crystal & case & method & remark & Zn 1s XPS binding energy shift (initial-state approximation) referenced to the mean of all Zn sites in the defect-free film [eV] & initial-state Zn 1s core-level binding energy shift relative to the same atom in the defect-free structure [eV] \\
\hline
amorphous gallium-zinc oxide (1:1 Ga:Zn) & Zn atom (bonded to 4 O; 2.99 Å from the defect) at interstitial H (charge +1; as a hydroxyl; nearest metals Zn at 2.4 Å, Ga at 2.4 Å, Zn at 2.4 Å, Ga at 2.6 Å and Zn at 3.0 Å) & r2SCAN meta-GGA & not checked against measurements; a learned potential made the glass; without the cell's charged background, about 0.2 eV higher per unit of positive charge; with the core hole its sign may differ & -0.20 & 0.07 \\